DFT results

DFT-r2SCAN gives Sr<sub>2</sub>Rh<sub>4</sub>ZnSb<sub>3</sub> (P-4m2) a DOS(E<sub>F</sub>) of 0.66 per eV per atom.

DFT-r2SCAN gives SrCa8Ag6 (R-3) a DOS(E<sub>F</sub>) of 0.88 per eV per atom.

r2SCAN+U predicts that cubic quadruple perovskite CdMn<sub>7</sub>O<sub>12</sub> has a DOS(E<sub>F</sub>) of 0.12 per eV per atom.

DFT-r2SCAN predicts that YbZnPb (P63mc) has a DOS(E<sub>F</sub>) of 0.25 per eV per atom.

DFT-r2SCAN predicts that Rh<sub>3</sub>CuIn<sub>4</sub> (I4/mmm) has a DOS(E<sub>F</sub>) of 0.42 per eV per atom.

DFT-r2SCAN predicts that Y<sub>2</sub>MnPt<sub>3</sub>Si<sub>4</sub> (P-4m2) has a DOS(E<sub>F</sub>) of 0.26 per eV per atom.

DFT-r2SCAN predicts that SmPdTl (P-62m) has a DOS(E<sub>F</sub>) of 0.73 per eV per atom.

DFT-r2SCAN predicts that PdZn2 (Cmm2) has a DOS(E<sub>F</sub>) of 0.17 per eV per atom.

DFT-r2SCAN gives Sc<sub>2</sub>AuC (P6<sub>3</sub>/mmc) a DOS(E<sub>F</sub>) of 0.50 per eV per atom.

DFT-r2SCAN predicts that Nb2Co3Ir3 (Pmmm) has a DOS(E<sub>F</sub>) of 0.56 per eV per atom.

DFT-r2SCAN gives DyPdSn (Pnma) a DOS(E<sub>F</sub>) of 0.43 per eV per atom.

DFT-r2SCAN gives SrCr<sub>2</sub>B<sub>6</sub> (Immm) a DOS(E<sub>F</sub>) of 0.34 per eV per atom.